Computed values

At the LAK level, Al6 Ti1 W1 (C2/m) shows a density of states within about 0.4 eV of the Fermi level of 0.221 states/eV per atom.
At the DFT (r2SCAN) level, the Br2 Cs1 I1(11-20) surface (R-3m) (thickness t = 9.6 Å) shows an ionization energy of 6.0 eV.
At the DFT (PBEsol) level, Al8 Fe1 Os2 Ru1 (Pm) shows a formation energy of -0.4 eV per atom.
At the DFT (PBEsol) level, the (110) surface of Mg3PdIn (C2/m) (8.3 Å film) (remark: doubtful) shows a density of states within about 0.2 eV of the Fermi level of 0.362 states/eV per atom.
According to hybrid DFT (HSE06), the ordered Sn0.5Ge0.5O2(100) surface (I4_1md) (thickness t = 9.8 Å) has a computed band gap of 2.5 eV.
At the DFT (r2SCAN) level, selenium at the phosphorus position (next to 4 In) in ordered In0.875Al0.125P0.25Sb0.75 (Pm) (1-in-4 replacement) shows a substitution energy of -0.2 eV.
According to SOGGA, tantalum at the zirconium position in Cu1 Hf4 Zr1 (P4/mmm) (1-in-4 replacement) (remark: doubtful: it includes the strain energy of another functional's geometry) has a substitution energy of 0.6 eV.
According to SOGGA, the (110) surface of Ca8RhAg2 (C2/m) (10.0 Å film) has a work function of 2.7 eV.
At the r2SCAN+SOC level, the Cu2 Ge1 S1 Te2(100) surface (Imm2) (thickness t = 4.2 Å) shows an ionization energy of 4.8 eV.
At the hybrid DFT (HSE06) level, the Ca2 Cl1 N1(11-20) surface (P6_3/mmc) (thickness t = 9.0 Å) shows a computed smallest direct gap of 2.153 eV.
According to MGGAC, the neutral rhodium self-interstitial in Ga5 Rh1 Zr3 (P31m) (27 atoms/cell) has a density of states within about 0.4 eV of the Fermi level of 0.361 states/eV per atom.
At the SevenNet-l3i5 (machine-learned potential) level, Y4ScAu5 (P4/mmm) shows a volume of 23 Å³ per atom.
According to hybrid DFT (HSE06), the Ca1 Ir1 O3(0001) surface (R-3) (thickness t = 9.7 Å) has a largest spin moment on one atom of 0.556 μB.
According to DFT (r2SCAN), iodine at the sulfur position in Au1 La1 S1 Te1 (Pbcm) (1-in-8 replacement) has a substitution energy of 1.5 eV.
At the DFT (PBEsol) level, B2 Mo1 Sc1 (Amm2) shows a density of states within about 0.2 eV of the Fermi level of 0.375 states/eV per atom, a mean Fermi velocity of 4.319 10⁵ m/s, a shear modulus (Hill average) of 171.5 GPa, a Young's modulus (Hill average) of 404.9 GPa, a Poisson's ratio (Hill average) of 0.180 and a longitudinal speed of sound in a polycrystal of 8.530 km/s.
At the MGGAC level, NaCl-type InTe shows a density of states within about 0.4 eV of the Fermi level of 0.426 states/eV per atom.
According to optB88-vdW, the Cu1 Mg1 Pd1 Zr1(110) surface (F-43m) (thickness t = 11.3 Å) has a work function of 3.9 eV.
At the rVV10 level, a sheet of Co2TeO3Cl2 (P21/m) (2 layers) shows an ionization energy of 6.4 eV.
According to PET-MAD-S 1.6 (machine-learned potential), the Ag1 Cu1(001) surface (Cmmm) (thickness t = 6.9 Å) has a surface energy of 1.4 J/m².
At the DFT (r2SCAN) level, Ag3 Al2 Sc1 (P6_3/mmc) shows a density of states within about 0.4 eV of the Fermi level of 0.417 states/eV per atom.
According to DFT (r2SCAN), the Al1 Cu1 Pt1(11-20) surface (P-3m1) (thickness t = 8.5 Å) has a computed band gap of 0.0 eV.
At the BEEF-vdW level, a neutral molybdenum vacancy in ordered W2.5Mo0.5Al (P-4m2) (32-atom supercell, referenced to the pure elements) (remark: doubtful: it includes the strain energy of another functional's geometry) shows a formation energy of 3.5 eV.
At the optB88-vdW level, Ge2 Pb1 Si5 (Fmm2) shows an onset of strong absorption (10 per μm) of 1.410 eV, a reflectance at 589 nm of 48.19 %, a refractive index at 589 nm of 4.712, an extinction coefficient at 589 nm of 1.937, a refractive index at 193 nm of 0.771 and an extinction coefficient at 193 nm of 2.375.
According to DFT (PBEsol), Au3 Ca6 Cu2 Pd1 (Cmmm) has a bulk modulus of 53 GPa.